1. ThS$_2$Br$_2$ (C2/m, no. 12): r2SCAN+rVV10 mean Bader basin volume (Th) 20.2 Å³, mean Bader basin volume (S) 29.9 Å³, mean Bader basin volume (Br) 36.7 Å³